Calculated properties

clean α-Al2O3(0001), surface Al atom (bonded to 3 O, and to N of the adsorbate; 0.3 Å above the adsorbate-free surface's top heavy atom; one of 3 alike) beside intact adsorbed W(NtBu)2(NMe2)2, areal coverage of 0.73 per square nanometer / r2SCAN ΔSCF on r2SCAN+rVV10 geometries (remark: its lab check passed, but had no case like this; its calibration, in a metal, may not carry over) / aluminum 2p3/2 ionisation energy referred to the adsorbate-free surface's vacuum level after calibration against a single measured line 78.18 eV